Mg₂CdIn (space group No. 225) by PBEsol, harmonic => PBEsol frequency of the lowest zone-center optical mode (imaginary given as negative) 78 cm-1, highest zone-centre vibrational frequency in PBEsol neglecting LO–TO splitting 179 cm-1, PBEsol-calculated frequency of the lowest-lying cell-doubling phonon (negative for an unstable mode) -35 cm-1, largest-magnitude imaginary phonon wavenumber from PBEsol (written as a negative number, 0 if there is none) -35 cm-1, PBEsol highest phonon frequency ω_max 210 cm-1
Ca₂NiFeO₆ (space group No. 148) by PBEsol, harmonic => PBEsol frequency of the lowest zone-center optical mode (imaginary given as negative) 50 cm-1, highest zone-centre vibrational frequency in PBEsol neglecting LO–TO splitting 660 cm-1, PBEsol-calculated frequency of the lowest-lying cell-doubling phonon (negative for an unstable mode) 68 cm-1, largest imaginary phonon frequency from PBEsol (shown as negative, 0 if none) 0 cm-1, PBEsol highest phonon frequency ω_max 660 cm-1, centroid of the PBEsol phonon density of states 313 cm-1
ZrMoC2 (space group R-3m) by PBEsol, harmonic => PBEsol frequency of the lowest zone-center optical mode (imaginary given as negative) 135 cm-1, highest zone-centre vibrational frequency in PBEsol neglecting LO–TO splitting 675 cm-1, PBEsol-calculated frequency of the lowest-lying cell-doubling phonon (negative for an unstable mode) -90 cm-1, largest imaginary phonon frequency from PBEsol (shown as negative, 0 if none) -90 cm-1, PBEsol highest phonon frequency ω_max 675 cm-1
TlCuBe₂Te₄ (space group No. 82) by PBEsol, harmonic => PBEsol frequency of the lowest zone-center optical mode (imaginary given as negative) 50 cm-1, highest zone-centre vibrational frequency in PBEsol neglecting LO–TO splitting 486 cm-1, PBEsol-calculated frequency of the lowest-lying cell-doubling phonon (negative for an unstable mode) 37 cm-1, largest imaginary phonon frequency from PBEsol (shown as negative, 0 if none) 0 cm-1, top of the phonon spectrum calculated with PBEsol 490 cm-1, centroid of the PBEsol phonon density of states 188 cm-1
Li₃MgPdAu₃ (space group No. 166) by PBEsol, harmonic => PBEsol frequency of the lowest zone-center optical mode (imaginary given as negative) 29 cm-1, highest zone-centre vibrational frequency in PBEsol neglecting LO–TO splitting 380 cm-1, PBEsol-calculated frequency of the lowest-lying cell-doubling phonon (negative for an unstable mode) 12 cm-1, PBEsol highest phonon frequency ω_max 413 cm-1
YAuSiH (space group P-3m1) by PBEsol, harmonic => PBEsol frequency of the lowest zone-center optical mode (imaginary given as negative) 77 cm-1, highest zone-centre vibrational frequency in PBEsol neglecting LO–TO splitting 1064 cm-1, PBEsol-calculated frequency of the lowest-lying cell-doubling phonon (negative for an unstable mode) 36 cm-1, largest imaginary phonon frequency from PBEsol (shown as negative, 0 if none) 0 cm-1, PBEsol highest phonon frequency ω_max 1064 cm-1, centroid of the PBEsol phonon density of states 346 cm-1
Ca3Y5Cu2Zn2 (space group P4/mmm), element: Ca by PBEsol, harmonic => PBEsol frequency of the lowest zone-center optical mode (imaginary given as negative) 29 cm-1, highest zone-centre vibrational frequency in PBEsol neglecting LO–TO splitting 168 cm-1, PBEsol-calculated frequency of the lowest-lying cell-doubling phonon (negative for an unstable mode) 12 cm-1, largest imaginary phonon frequency from PBEsol (shown as negative, 0 if none) 0 cm-1, PBEsol highest phonon frequency ω_max 204 cm-1, centroid of the PBEsol phonon density of states 113 cm-1
GaAlB (space group No. 164) by PBEsol, harmonic => PBEsol frequency of the lowest zone-center optical mode (imaginary given as negative) 60 cm-1, highest zone-centre vibrational frequency in PBEsol neglecting LO–TO splitting 962 cm-1, PBEsol-calculated frequency of the lowest-lying cell-doubling phonon (negative for an unstable mode) 40 cm-1, largest imaginary phonon frequency from PBEsol (shown as negative, 0 if none) 0 cm-1, PBEsol highest phonon frequency ω_max 962 cm-1, centroid of the PBEsol phonon density of states 306 cm-1
AgO (space group Fm-3m) by PBEsol, harmonic => PBEsol frequency of the lowest zone-center optical mode (imaginary given as negative) 364 cm-1, highest zone-centre vibrational frequency in PBEsol neglecting LO–TO splitting 364 cm-1, PBEsol-calculated frequency of the lowest-lying cell-doubling phonon (negative for an unstable mode) -272 cm-1, largest imaginary phonon frequency from PBEsol (shown as negative, 0 if none) -272 cm-1, PBEsol highest phonon frequency ω_max 382 cm-1
HfAuAl (space group No. 189), element: Au by PBEsol, harmonic => PBEsol frequency of the lowest zone-center optical mode (imaginary given as negative) 77 cm-1, highest zone-centre vibrational frequency in PBEsol neglecting LO–TO splitting 337 cm-1, PBEsol-calculated frequency of the lowest-lying cell-doubling phonon (negative for an unstable mode) 51 cm-1, largest imaginary phonon frequency from PBEsol (shown as negative, 0 if none) 0 cm-1, PBEsol highest phonon frequency ω_max 348 cm-1, centroid of the PBEsol phonon density of states 158 cm-1
NaLuHg₂O₄ (space group No. 51) by PBEsol, harmonic => PBEsol frequency of the lowest zone-center optical mode (imaginary given as negative) -3 cm-1, highest zone-centre vibrational frequency in PBEsol neglecting LO–TO splitting 743 cm-1, PBEsol-calculated frequency of the lowest-lying cell-doubling phonon (negative for an unstable mode) 4 cm-1, PBEsol highest phonon frequency ω_max 743 cm-1
TiGe (space group Cmcm), element: Ge by PBEsol, harmonic => PBEsol frequency of the lowest zone-center optical mode (imaginary given as negative) 105 cm-1, highest zone-centre vibrational frequency in PBEsol neglecting LO–TO splitting 304 cm-1, PBEsol-calculated frequency of the lowest-lying cell-doubling phonon (negative for an unstable mode) 71 cm-1, largest imaginary phonon frequency from PBEsol (shown as negative, 0 if none) 0 cm-1, PBEsol highest phonon frequency ω_max 312 cm-1, centroid of the PBEsol phonon density of states 211 cm-1